Q: What does PBEsol give for Mg2HgZnSe4 [Pmm2] (remark: doubtful)?
A: The hole mass (harmonic mean over directions) is 0.312 m_e.

Q: What does PBEsol give for MgZn2In2O6 [R3m]?
A: The formation energy is -1.69 eV per atom.

Q: What does HSE06 give for YWN3 [Pm]?
A: The electron effective mass is 0.32 electron masses.

Task: estimate the PBEsol result for BaGd2O3 [C2/m].
Answer: density of states within about 0.4 eV of the Fermi level 0.671 states/eV per atom, shear modulus (Hill average) 73.37 GPa, Young's modulus (Hill average) 182.2 GPa, largest spin moment on one atom 6.726 μB, Poisson's ratio (Hill average) 0.241 and longitudinal speed of sound in a polycrystal 4.965 km/s

Q: What does LDA (VWN) give for CdAl3N [Pm-3m] (remark: doubtful)?
A: The density of states within about 0.2 eV of the Fermi level is 0.604 states/eV per atom.

Task: estimate the HSE06 result for ZrSn3O8 [Cm].
Answer: mean distance from Sn to its 6 nearest neighbours 2.077 Å and mean distance from Zr to its 6 nearest neighbours 2.109 Å

Q: What does rVV10 give for Bi2STeBr2 [P3m1]?
A: The elastic constant C13 is 15.85 GPa, the elastic constant C33 is 30.11 GPa, the elastic constant C44 is 10.55 GPa and the Poisson's ratio (Hill average) is 0.292.

Q: What does PBEsol give for Hf2Sn2O [P4/mmm]?
A: The formation energy is -0.77 eV per atom.

Q: What does GAM give for BaMgPd2Zn2 [P-3m1]?
A: The lowest optical phonon at the zone centre (negative if imaginary) is 42.10 cm⁻¹.

Q: What does r2SCAN give for In3AuP4 [I-42m]?
A: The volume is 24.6 Å³ per atom.

Task: estimate the PBEsol result for Ti3Mo2Si2C7 [R3m] ((0001) biaxial strain, ε = -0.75%).
Answer: lowest optical phonon at the zone centre (negative if imaginary) 30.66 cm⁻¹

Task: estimate the MS1 result for TiCu2Pd [P4/mmm].
Answer: calculated band gap 0.00 eV

Q: What does r2SCAN give for YAlO3 [Imma] (uniaxially strained by -2% along [100]) (remark: without LO-TO splitting)?
A: The highest zone-center phonon is 797 cm⁻¹.

Task: estimate the LDA result for Zn2SnS4 [I-4].
Answer: electron effective mass 0.19 electron masses

Task: estimate the AM05 result for Nb4Ag3 [P6/mmm].
Answer: density of states within about 0.2 eV of the Fermi level 0.996 states/eV per atom

Task: estimate the LDA result for ZrSn2S3Se3 [P3m1] ((0001) biaxial strain, ε = +0.5%).
Answer: calculated band gap 0.37 eV